Computed values

Within PBE+U, Li2NiVF7 (No. 74) is found to have a lattice constant a of 7.355 Å, a lattice constant b of 10.36 Å and a lattice constant c of 6.971 Å.

Within SevenNet-l3i5+D3(BJ) (machine-learned potential), HfSiC2 (R3m) is found to have a volume of 13.1 Å³/atom.